Computed values

According to r2SCAN+rVV10, ordered SnS0.5Se0.5Te [Cm, #8] has a theoretical band-gap energy of 0.00 eV.